Calculated properties

With r2SCAN+rVV10, we obtain for the band of the O-H stretch of hydrogen-bonded OH bonded to Si (the higher in wavenumber of 2 such; one mode per cell) at the reacting site before the step O-SiHCl2* + H2O → O-SiHCl(OH)* + HCl (earlier: SiHCl3 binds at O-H and loses Cl as HCl) on amorphous SiO2 with 4.1 OH per nm² (1.5 nm² cell) (remark: such values missed their lab check in r2SCAN+rVV10; one small patch, and a learned potential made the glass; rough for a hydrogen-bonded group) a Morse-estimated fundamental ν_01 of 3332 cm-1.

With r2SCAN+rVV10, we obtain for the band of the N-H stretch of hydrogen-bonded NH2 bonded to two Si (2 modes per cell) at the reacting site after the step N-MoF5* + N2H4 → N-MoF4(NHNH2)* + HF (earlier: MoF6 binds at N-H and loses F as HF; one surface proton had also moved) on β-Si3N4(0001) (NH2: 6.0 nm⁻², NH: 6.0 nm⁻²) (cell area 1.5 nm²) (remark: such values missed their lab check in r2SCAN+rVV10; the product may have lower forms; rough for a hydrogen-bonded group) a Morse-estimated fundamental ν_01 of 2907 cm-1.

With r2SCAN+rVV10, we obtain for the band of the O-H stretch of hydrogen-bonded OH bonded to two Al and Hf (the higher in wavenumber of 2 such; one mode per cell) at the reacting site after the step O-HfCl3* + H2O → O-HfCl2(OH)* + HCl (earlier: HfCl4 binds at O-H and loses Cl as HCl) on hydroxylated (0001) surface of α-Al2O3 at a bridging OH coverage of 15.3 nm⁻² (cell area 1.4 nm²) (remark: such values missed their lab check in r2SCAN+rVV10; the product may have lower forms; rough for a hydrogen-bonded group) a Morse-estimated fundamental ν_01 of 3209 cm-1.